First-principles data

Task: estimate the r2SCAN+rVV10//rev-vdW-DF2 result for the reaction N2H4* → NH2NH* + H* on Ru(0001) precovered with 0.6 cymene per nm² (1.59 nm² cell, cymene: p-cymene) (remark: the same calculation in rev-vdW-DF2 missed its lab check on clean surfaces' barriers; any barrier to entering the layer is left out).
Answer: TS energy vs. gas-phase reactant -0.70 eV

Task: estimate the HSE06 on r2SCAN geometries result for an O atom (bonded to 4 In; 3.03 Å from the defect) at an O vacancy (charge 0; the missing O was bonded to 3 In and 1 Ga; nearest metals Ga at 1.8 Å, In at 1.8 Å, In at 2.2 Å, In at 2.5 Å and Ga at 3.3 Å) in non-crystalline In-Ga oxide of metal composition In:Ga = 1:1 (remark: such values missed their lab check; a learned potential made the glass).
Answer: ¹⁷O NMR quadrupolar coupling parameter C_Q 4.90 MHz

Task: estimate the HSE06 (relaxed in HSE06) result for Cl_O in amorphous In-Ga-Zn-O (In:Ga:Zn = 4:1:1) (relative to half a molecule each of Cl2 and O2, electron chemical potential at the CBM, O site originally bonded to In at 2.11, 2.11 and 2.11 Å) (remark: a learned potential made the glass; not checked against measurements; one site in one model; may include the glass's own relaxation).
Answer: defect formation energy, q = +1 1.99 eV and defect formation energy, q = -1 3.43 eV

Task: estimate the r2SCAN on HSE06 geometries result for C incorporated on the O sublattice in HfO2 (Pca21) (charge +3, spin 1/2, on the O site with 4 Hf at a mean 2.18 Å, about C1 symmetry, nucleus: C with 2 O at 1.39 Å and 3 Hf at 2.25 to 2.74 Å, part of the defect and with the most spin) (remark: the electron may be partly the host's own; in a test radical the isotropic part was over 25% off the all-electron value).
Answer: A_iso(¹³C) 135 MHz and dipolar part of the ¹³C hyperfine interaction, (A∥ − A_iso)/2 67.8 MHz

Task: estimate the LAK ΔSCF on r2SCAN geometries result for an O atom (neighbours Ga at 1.91 Å (which has 4 O), In at 2.20 Å (4 O), In at 2.22 Å (6 O), In at 2.25 Å (5 O); 2.92 Å from the defect) at an O vacancy holding two H (charge 0; as two H on metals; the missing O was bonded to 3 Ga; nearest metals Ga at 1.6 Å, Ga at 2.1 Å, Ga at 2.8 Å, Ga at 2.9 Å and Zn at 3.3 Å) in amorphous InGaZnO4 (cooled at 3 K/ps) (remark: not checked against measurements; a learned potential made the glass; includes a lasting rearrangement of the glass).
Answer: O 1s core-level shift (CLS) from the mean O binding energy in the pristine film 0.22 eV

Q: What does rev-vdW-DF2//r2SCAN+rVV10 give for the reaction RuO4 → RuO3* + O* at a full inhibitor layer of 1,2,4-triazole (bound by triazole → C2H2N3* + ½ H2; 5.4 per nm²), less one molecule per cell, on pristine Cu(111) (1.48 nm² surface unit cell) (remark: not checked against measurements; the inhibitors move aside, over an unknown barrier)?
A: The reaction energy before product desorption, relative to the separated reactants is -1.53 eV.

Task: estimate the harmonic transition-state theory on rev-vdW-DF2 result for the reaction chain-C6* → CCCCC* + C* on Al/Ni-terminated NiAl(110) (chain-C6: a chain of bare carbon atoms) (remark: this method missed its lab check on barriers).
Answer: base-10 logarithm of the forward reaction rate constant in s⁻¹ at 200 °C -3.3, base-10 logarithm of the forward reaction rate constant in s⁻¹ at 300 °C -0.6, base-10 logarithm of the forward reaction rate constant in s⁻¹ at 400 °C 1.2 and base-10 logarithm of the per-site reverse rate constant in s⁻¹ at 300 °C and unit coverages 0.2

Task: estimate the RPBE//r2SCAN+rVV10 result for the reaction C2H5* → H* + C2H4(g) (β-hydride elimination; the group's β H atom goes to a surface As atom that is bonded to its site) at two bonded surface atoms (Al-C2H5 and bare As) on otherwise bare AlAs(110) (surface cell area 1.36 nm²) (remark: not checked against measurements).
Answer: activation energy Ea 1.49 eV, barrier for the back reaction of the adsorbed products 0.43 eV and overall activation energy, largest rise from any state to a later one, with desorption included 1.49 eV

Task: estimate the r2SCAN-D4//ωB97X-D3(BJ) result for the gas-phase dissociative electron attachment e⁻ + MoO2(acac)2 → MoO2(acac) + acac⁻ (acac: acetylacetonato) (remark: not checked against measurements).
Answer: thermochemical threshold Eth(0 K) 0.62 eV

Task: estimate the DFT (PBEsol) result for a single Mo adatom on one layer of pseudomorphic Ir on Rh(111) (remark: the added element's arrangement is assumed).
Answer: shortest interatomic distance to Ir at the equilibrium adsorption site (lowest in energy) 2.34 Å, perpendicular height over the clean surface's highest atom, in the most favorable site 1.76 Å, QTAIM (Bader) charge at the minimum-energy site 0.77 e, unsigned Hirshfeld spin moment of the adatom in its ground-state adsorption site 0.00 Bohr magnetons and hcp−fcc hollow-site energy difference -0.213 eV

Q: What does ωB97M-V//r2SCAN+rVV10 give for the reaction Al(py)* + 3 F* → Al vacancy + AlF3(py)(g) (py = pyridine) at a top Al atom (originally bonded to 5 F) on α-AlF3(01-12) at its fivefold site (1.92 nm² cell) (remark: not checked against measurements)?
A: The energy required for desorption of the etch product is 5.76 eV.

Task: estimate the optB88-vdW//rev-vdW-DF2 result for the reaction Al(N(CH3)2)2(Cp)* → Al(N(CH3)2)2* + (Cp)* on Al-terminated Al3Ti(110) (remark: the same calculation in rev-vdW-DF2 missed its lab check; the barrier may be too low, as DFT didn't follow the whole path).
Answer: forward barrier Ea,fwd, referenced to the adsorbed reactant 0.48 eV and TS energy vs. gas-phase reactant -2.25 eV

Q: What does HSE06 hybrid DFT give for the hydrogen interstitial in an orthorhombic Hf0.5Zr0.5O2 capacitor with W(001) electrodes (in the electrode, 3.0 Å from interface 1, 7.5×10¹³ cm⁻²) (remark: one site in one model; only its sign was checked against measurements)?
A: The Δφbn (positive if EWF rises) is 0.00 eV.

Task: estimate the PBE0-D3(BJ)//ωB97X-D3(BJ) result for the gas-phase ion-pair formation e⁻ + InMe(NH2)2 → In(NH2)2⁺ + CH3⁻ + e⁻ (remark: not checked against measurements).
Answer: thermochemical threshold Eth(0 K) 9.35 eV

Q: What does LAK on r2SCAN geometries give for a Zn atom (neighbours O at 1.90, 1.94 and 2.00 Å; nearest metal Ga at 2.85 Å; 1.85 Å from the defect) with the most spin in its sphere at an O vacancy (charge +1; the missing O was bonded to 1 Ga and 3 Zn; nearest metals Zn at 1.8 Å, Zn at 1.8 Å, Zn at 2.1 Å, Ga at 2.7 Å and In at 3.5 Å) in amorphous 1:2:1 indium-gallium-zinc oxide (remark: not checked against measurements; a learned potential made the glass; it may ionize in a larger cell; the isotropic part lacks core polarization; this form is never the stable one in HSE06)?
A: The ⁶⁷Zn Fermi contact coupling constant is 247 MHz, the principal ⁶⁷Zn hyperfine coupling constant of smallest magnitude is 235 MHz, the intermediate-magnitude principal component of the zinc-67 hyperfine interaction is 240 MHz and the ⁶⁷Zn hyperfine coupling Azz (largest-magnitude principal value) is 265 MHz.

Task: estimate the HSE06 hybrid DFT result for Hf0.5Zr0.5O2 doped with 12.5% V (cation-site basis) in the polar orthorhombic Pca2_1 phase, with 3.12% cation vacancies (cation-site basis) as charge compensation (cell and ions relaxed to zero stress, single Zr14Hf13V4O64 SQS cell, single-domain state, 1 along the long axis, 3 along P measured from the fluorite phase) (remark: not checked against measurements; the polar phase is strongly distorted; uncertain, as one strain is very soft).
Answer: piezoelectric strain coefficient d33 -5.4 pm/V, piezoelectric strain coefficient d31 -13.8 pm/V, piezoelectric strain coefficient d32 1.3 pm/V, piezoelectric strain coefficient d15 -16.8 pm/V and piezoelectric strain coefficient d24 7.1 pm/V

Task: estimate the optB88-vdW//rev-vdW-DF2 result for *OSiO → *SiO + *O on the Al/Ir-terminated IrAl(110) facet (remark: the same calculation in rev-vdW-DF2 missed its lab check).
Answer: forward barrier Ea,fwd, referenced to the adsorbed reactant 1.34 eV

Task: estimate the r2SCAN+rVV10//rev-vdW-DF2 result for Mo–I bond scission in MoI* to give Mo* and I* on Si-modified Mo(110) (14.3 Si adatoms per nm²) (1.12 nm² surface supercell) (remark: the same calculation in rev-vdW-DF2 missed its lab check on clean surfaces' barriers; the surface itself rearranges; the layer rearranges into a higher form than its reference, and a lower one may exist).
Answer: reverse activation barrier from the separately adsorbed products 0.00 eV and ΔETS relative to the clean surface (gas-phase reference for both) 0.10 eV

Task: estimate the r2SCAN+rVV10 result for t-ZrO2 (P42/nmc) (-3% biaxial strain relative to the polar phase's (011) plane, lowest-energy orientation for this phase) (remark: this method missed its lab check).
Answer: ⟨ε^S⟩, static relative permittivity 33.4, zero-frequency out-of-plane permittivity, strain-clamped, with the fourfold axis roughly 45° from the film normal 36.0, minimum principal value of the static relative permittivity tensor at fixed strain 17.3, intermediate principal clamped static permittivity ε^S 36.8 and highest principal component of the static clamped-strain permittivity 46.1

Task: estimate the r2SCAN meta-GGA result for Mn on Al's site in wurtzite AlN (P63mc) (charge +2, 2 unpaired electrons).
Answer: Mn displacement from the ideal lattice site 0.03 Å

Task: estimate the HSE06 hybrid DFT result for interstitial H near the interface of SiO2 on Si0.75Ge0.25(001) strained to Si (6.8 Å from interface 2 on the Si0.75Ge0.25 side, q = +1: bonded to 1 Ge and 1 Si, q = -1: bonded to 1 Si) (remark: one site in one model; its depth differs with its charge).
Answer: net spin moment, q = -1 0.00 Bohr magnetons, distance from the H atom to its nearest bonded neighbor, Si, in the -1 charge state 1.695 Å and IAO atomic charge of H for the defect in charge state -1 -0.23 e

Task: estimate the rev-vdW-DF2 result for *CO2 → *CO + *O on NiSi2(111) (Si-terminated).
Answer: C-O separation at the saddle point for the dissociating bond 2.02 Å, TS imaginary mode frequency with a frozen slab (absolute value) 69 cm⁻¹, net adsorbate charge at the transition state from Bader analysis -1.57 e and ZPE correction to the forward barrier -0.05 eV

Q: What does ωB97M-V/SMD//B3LYP-D4 give for HF attack on a Si(GeH3)2F-GeH3 cluster representing SiGe with Si–Ge bond rupture in aqueous medium (3 additional explicit H₂O, etchant at 1 mol L⁻¹, associative reaction path) (remark: this method missed its lab check; ωB97M-V's barriers for Ge and SiGe are far above those from measured etch rates)?
A: The largest free energy barrier at 25 °C measured from the reactants or any preceding minimum is 77.3 kJ/mol, the log10 of the per-bond transition state theory rate in s⁻¹ at 25 °C in 1 M etchant is -0.7 and the log_10 of the per-bond second-order Eyring rate constant (M⁻¹ s⁻¹) at 25 °C in the dilute limit is -0.7.

Task: estimate the r2SCAN meta-GGA result for Si on C's site in 4H-SiC (P63mc) (4H polytype, charge 0, on the C site with 4 Si at 1.89 Å) (remark: such values missed their lab check; the frozen core may make Si's shifts 10 to 20% too large).
Answer: Si 2p binding energy shift relative to defect-free bulk in the initial-state approximation (single atom 0.0 Å from the defect centre) -2.86 eV, silicon 2p initial-state chemical shift in binding energy, referenced to the perfect lattice and averaged over the 3 atoms in the lower-valued of 2 distinct sets lying 2.1 Å from the centre of the defect -0.57 eV, initial-state Si 2p core-level binding energy shift relative to the pristine crystal for an atom 2.1 Å from the defect center (higher value of 2 inequivalent site types at that distance) -0.51 eV, Si 2p binding energy shift relative to defect-free bulk in the initial-state approximation (single atom 3.2 Å from the defect centre) 0.17 eV and Si 2p binding energy shift relative to defect-free bulk in the initial-state approximation (single atom 4.8 Å from the defect centre) -0.09 eV

Q: What does HSE06 hybrid DFT give for oxygen vacancy in amorphous indium–gallium–zinc oxide (In:Ga:Zn atomic ratio 3:2:1) (mean value for 3 oxygen sites, each adjacent to 1 indium, 1 gallium and 1 zinc atoms) (remark: a learned potential made the glass; not checked against measurements; the RPA puts such levels lower in energy; some of its traps are shallow in r2SCAN, and may ionise in a larger cell)?
A: The (+2/0) level's depth below the conduction band minimum is 0.02 eV, the Ec − E(+2/0), both charge states taken after any downhill hop is -0.36 eV and the +2/0 transition level below the conduction band, with both charges kept at one site is 0.02 eV.

Task: estimate the ωB97M-V/C-PCM//B3LYP-D4 with no outer waters result for the reaction of [Ge(OH)4] with H4SiO4 in water to give [Ge(H3SiO4)(OH)3] and H2O (ligand, in any protonation state: silicate) (remark: not checked against measurements, and ωB97M-V/SMD's mean absolute error on binding constants is 8.1 log units).
Answer: decimal logarithm of the equilibrium constant K at 25 °C -0.3

Q: What does DD-PBE0 give for N_O in amorphous In-Ga-Zn-O (In:Ga:Zn = 3:1:2) (O site initially coordinated by four In (2.10, 2.18, 2.21, 2.27 Å), Fermi level at the CBM, chemical potentials from ½N2 and ½O2) (remark: a learned potential made the glass; not checked against measurements, and a related check on crystals missed; one site in one model)?
A: The defect formation energy, q = -1 is 3.72 eV.

Q: What does B2GP-PLYP-D3(BJ)//ωB97X-D3(BJ) give for the gas-phase dissociative ionization e⁻ + TaH4 → TaH3⁺ + H + 2 e⁻ (remark: not checked against measurements)?
A: The thermochemical threshold Eth(0 K) is 10.68 eV.

Q: What does DFT (PBEsol) give for the band of the rock of CH2 bonded to C and Si (mixed with the rock of CH3 bonded to C; rock of CH2 bonded to two C; one mode per cell) at the reacting site after the step O-H* + Si(nPr)Cl3 → O-Si(nPr)Cl2* + HCl on α-cristobalite SiO2(101) with 4.9 single silanols per nm² (1.6 nm² cell) (remark: such values missed their lab check in r2SCAN+rVV10; the product may have lower forms)?
A: The ω_harm is 783 cm⁻¹.

Task: estimate the r2SCAN meta-GGA result for a complex of added chlorine and a trivalent carbon center (back-bonded to three Si) near the interface in SiO2-covered polar-face 4H-SiC (1.0 Å from the SiO2/4H-SiC(000-1) C-face interface (interface 2), on the 4H-SiC side) (remark: one site in one model; the site was built around H, so may be tight; a lower structure may be missing; not checked against measurements).
Answer: energy change on passivation with the atomic chemical potential set by Cl2 molecules and the Fermi level at the center of the 4H-SiC bandgap (negative if energy is released) -0.48 eV and passivation reaction energy (negative if exothermic) from HCl, releasing 1/2 H2 (Fermi level at mid-gap of 4H-SiC) 0.48 eV

Q: What does r2SCAN meta-GGA give for V_Si on Si-terminated C54-TiSi2(111) (top atoms shifted to the lowest form found in the cut's own cell, with a the shortest axis and c the longest) (remark: not checked against measurements; its lowest form is 2 × Si vacancy plus Si adatom; a lower form of the defect may exist)?
A: The effective formation energy E_f,eff at T = 300 °C, referenced to the stoichiometric bulk is 0.42 eV.

Q: What does PBE0-D3(BJ) give for the gas-phase reaction TaCl5(PH3) → TaCl5 + PH3 (remark: not checked against measurements)?
A: The enthalpy of bond dissociation at 298 K is 66.8 kJ/mol and the reaction entropy change at 298 K, 1 bar is 146 J/(mol K).